Calculated properties

Compound & Space group & Theory & Result \\
\hline
Pb₃ZrTi₂O₉ (lead zirconium titanium oxide) & Cmm2 & PBEsol & lattice constant a 5.583 Å; lattice constant b 16.75 Å; lattice constant c 4.247 Å; density 7.967 g/cm³; mean distance to the nearest neighbour 2.018 Å \\
CuZnS2 & P-6m2 & PBE+D3(BJ) & lattice constant a 3.821 Å; density 4.308 g/cm³; mean distance to the nearest neighbour 2.248 Å \\